Computed values

Calculations on SrLa2SnO6 (R3) (R3 order with 67% unlike pairs) with r2SCAN meta-GGA (remark: doubtful: a label or description may not fit the structure that was computed) yield a configurational energy relative to the ordered R3 structure containing 71% unlike pairs of -10.78 meV per atom.

Calculations on AcCd2BiO6 (R3) (R3 order with 50% unlike pairs) with B1WC (remark: doubtful: it includes the strain energy of another functional's geometry) yield a configurational energy relative to the ordered R3 structure containing 71% unlike pairs of -3.954 meV per atom.